DFT results

Compound & Symmetry & System & Functional & Remark & Result \\
\hline
Si2N2O & Cmc21 & +2.4% biaxial strain in the (010) plane & GGA-PBEsol & - & hole conductivity effective mass (directional harmonic mean) 1.907 mₑ; E(ε) − E(0) 14.17 meV/atom; mean in-plane stress (negative in compression) 8.087 GPa \\
ordered Ge$_{0.0625}$Si$_{0.9375}$ & P3m1, no. 156 & +1.2% [0001]/[11$\bar{2}$0] shear strain & GGA-PBEsol & doubtful: the gap is so narrow that the bands may be inverted & hole conductivity effective mass (directional harmonic mean) 0.247 mₑ \\
SiGeO4 & F-43m & - & LAK & doubtful & hole conductivity effective mass (directional harmonic mean) 1.762 mₑ \\
Ba$_{3}$Nb$_{2}$O$_{9}$Sn & P$\bar{3}$m1, no. 164 & +1.5% [11$\bar{2}$0]/[1$\bar{1}$00] shear strain & GGA-PBEsol & - & hole conductivity effective mass (directional harmonic mean) 0.493 mₑ; E(ε) − E(0) 0.644 meV/atom; shearing stress 0.895 GPa \\
GeSi5N8 & Pm & -1% uniaxial strain along [100] & GFN1-xTB (tight binding) & - & hole conductivity effective mass (directional harmonic mean) 1.853 mₑ; E(ε) − E(0) 0.719 meV/atom; longitudinal stress in uniaxial tension (+) or compression (−) -1.972 GPa \\
PbSi7C8 & P3m1 & - & GLLB-SC & - & hole conductivity effective mass (directional harmonic mean) 0.639 mₑ \\
cubic BiLi$_{3}$ & - & under uniaxial strain of -1.5% in the [111] direction & GGA-PBEsol & - & hole conductivity effective mass (directional harmonic mean) 0.185 mₑ; E(ε) − E(0) 1.434 meV/atom; longitudinal stress in uniaxial tension (+) or compression (−) -1.406 GPa \\
CuAu-ordered AlInAs2 & P-4m2 & +0.8% uniaxial strain along [110] & PBEsol+D3 & - & hole conductivity effective mass (directional harmonic mean) 0.122 mₑ; E(ε) − E(0) 0.277 meV/atom; longitudinal stress in uniaxial tension (+) or compression (−) 0.463 GPa \\
AlIn$_{2}$N$_{4}$Y & P3m1, no. 156 & - & GGA-PBEsol & - & hole conductivity effective mass (directional harmonic mean) 0.664 mₑ \\
AgCl$_{2}$Na & P$\bar{3}$m1, no. 164 & - & LDA & - & hole conductivity effective mass (directional harmonic mean) 1.206 mₑ \\
orthorhombic MgN$_{2}$Si & Pna2$_{1}$, no. 33 & (010)-plane biaxial strain: +2% & GGA-PBEsol & - & hole conductivity effective mass (directional harmonic mean) 1.449 mₑ; E(ε) − E(0) 7.485 meV/atom; mean in-plane stress (negative in compression) 5.664 GPa \\
GaAlP2 & R3m & +3.6% shear strain between [0001] and [1-100] & GGA-PBE & - & hole conductivity effective mass (directional harmonic mean) 0.284 mₑ \\